Crystal & Symmetry & Theory & Remark & Enthalpy of mixing ΔH$_{mix}$ from the Fm$\bar{3}$m end members Sc$_2$Ir$_6$B and Y$_2$Ir$_6$B [meV atom⁻¹] \\
\hline
Ir$_6$ScYB & No. 216 & r²SCAN+rVV10 & doubtful: it includes the strain energy of another functional's geometry & 11.61 \\